DFT results

1. Lu-Pd-Au compound LuPd2Au (space group C2/m): DFT-r2SCAN DOS near EF (about ±0.4 eV) 0.206 states/eV per atom, highest Gamma-point phonon wavenumber of the calculated cell 167.9 cm-1
2. Ta10SiGe (space group C2/m): DFT-r2SCAN DOS near EF (about ±0.4 eV) 0.729 states/eV per atom, G_VRH 65.11 GPa, isotropic Young's modulus in the Voigt–Reuss–Hill (VRH) scheme 176.5 GPa, highest Gamma-point phonon wavenumber of the calculated cell 305.2 cm-1, isotropic Poisson ratio (VRH) 0.355, longitudinal sound speed in the polycrystalline material 4.364 km s⁻¹
3. Ir-Pb compound IrPb (space group Cmcm): BEEF-vdW DOS near EF (about ±0.4 eV) 0.689 states/eV per atom
4. Ru-Cu-Al compound Ru2CuAl3 (space group P2/m): DFT-PBEsol DOS near EF (about ±0.4 eV) 0.311 states/eV per atom, highest Gamma-point phonon wavenumber of the calculated cell 391.5 cm-1
5. Ba4Pd2CuAuP4 (space group Imm2): SOGGA DOS near EF (about ±0.4 eV) 0.327 states/eV per atom
6. HfZr4TiSn2 (space group C2/m): DFT-PBEsol DOS near EF (about ±0.4 eV) 1.229 states/eV per atom, G_VRH 33.70 GPa, isotropic Young's modulus in the Voigt–Reuss–Hill (VRH) scheme 91.87 GPa, highest Gamma-point phonon wavenumber of the calculated cell 210.3 cm-1, excess enthalpy over a mechanical mixture of I4/mmm Zr5TiSn2 and I4/mmm Hf5TiSn2 2.165 meV per atom, isotropic Poisson ratio (VRH) 0.363
7. Cr3Si-type Mo3Pt: DFT-r2SCAN DOS near EF (about ±0.4 eV) 0.994 states/eV per atom, G_VRH 88.48 GPa, isotropic Young's modulus in the Voigt–Reuss–Hill (VRH) scheme 240.5 GPa, single-crystal elastic constant C11 518.0 GPa, single-crystal elastic constant C12 167.9 GPa, single-crystal elastic constant C44 53.95 GPa
8. RuCo2NiSi8 (space group P4/mmm), +2% biaxial strain in the (001) plane: mBEEF DOS near EF (about ±0.4 eV) 0.354 states/eV per atom
9. Cd3Sn3Se2Te4 (space group C2/m), keeping the Pb3Sn3Se2Te4 lattice: DFT-r2SCAN DOS near EF (about ±0.4 eV) 0.115 states/eV per atom
10. ZrSnTaSe4Te2 (space group Cm): DFT-PBEsol DOS near EF (about ±0.4 eV) 0.372 states/eV per atom, G_VRH 15.11 GPa, isotropic Young's modulus in the Voigt–Reuss–Hill (VRH) scheme 37.26 GPa, highest Gamma-point phonon wavenumber of the calculated cell 237.0 cm-1, isotropic Poisson ratio (VRH) 0.233, longitudinal sound speed in the polycrystalline material 2.539 km s⁻¹
11. gadolinium gallium oxide Gd3GaO (space group Pm-3m): DFT-PBEsol (remark: not the ground state) DOS near EF (about ±0.4 eV) 1.476 states/eV per atom, spin polarization P close to the Fermi level -63.92 %, maximum atom-resolved spin moment 6.870 μ_B
12. CaRh3SnGe (space group P-6m2): OFR2 (remark: doubtful) DOS near EF (about ±0.4 eV) 0.482 states/eV per atom
13. Ca3W2N6 (space group I4/mmm): DFT-r2SCAN DOS near EF (about ±0.4 eV) 0.078 states/eV per atom
14. Pd-Au-Mg-Cd compound Pd6Au2Mg3Cd (space group I4mm), keeping the Pd6Au2Zn3Cd lattice: DFT-PBEsol DOS near EF (about ±0.4 eV) 0.248 states/eV per atom
15. Ca-Pt-Al compound CaPt3Al2 (space group P6/mmm): r2SCAN+rVV10 DOS near EF (about ±0.4 eV) 0.278 states/eV per atom
16. Ba-Cu-Ag compound Ba4CuAg7 (space group Fmm2): DFT-PBEsol DOS near EF (about ±0.4 eV) 0.442 states/eV per atom, G_VRH 17.46 GPa, isotropic Young's modulus in the Voigt–Reuss–Hill (VRH) scheme 45.74 GPa, highest Gamma-point phonon wavenumber of the calculated cell 150.9 cm-1, excess enthalpy over a mechanical mixture of P6/mmm BaAg2 and P6/mmm BaCu2 5.265 meV per atom, isotropic Poisson ratio (VRH) 0.310
17. Nb-Mo-Al compound NbMo2Al9 (space group Fmmm): WC DOS near EF (about ±0.4 eV) 0.412 states/eV per atom
18. GaAlNAs (space group Pmn21): LAK DOS near EF (about ±0.4 eV) 0.030 states/eV per atom
19. SrSi2 (strontium disilicide) (space group P-3m1): DFT-HSE06 DOS near EF (about ±0.4 eV) 0.146 states/eV per atom
20. Sn4Te4SSe3 (space group Cm): rVV10 DOS near EF (about ±0.4 eV) 0.552 states/eV per atom, excess enthalpy over a mechanical mixture of P3m1 Sn4S5Se3 and P3m1 Sn4Te5Se3 14.58 meV per atom
21. tantalum tungsten molybdenum sulfide TaWMo2S8 (space group P3m1), +1.5% (0001) biaxial strain: DFT (LDA) DOS near EF (about ±0.4 eV) 0.187 states/eV per atom
22. calcium zinc cadmium silicide Ca4ZnCd3Si4 (space group Imm2): optB88-vdW DOS near EF (about ±0.4 eV) 0.235 states/eV per atom
23. zirconium scandium gallium nitride Zr6ScGa2N3 (space group C2/m): DFT (LDA) DOS near EF (about ±0.4 eV) 0.771 states/eV per atom
24. InAl2PSb2 (space group Cm): DFT-PBEsol DOS near EF (about ±0.4 eV) 0.070 states/eV per atom